hexagonal Ca5P3F [P6_3/mcm]
functional: r²SCAN+rVV10
volume: 20.9 Å³ per atom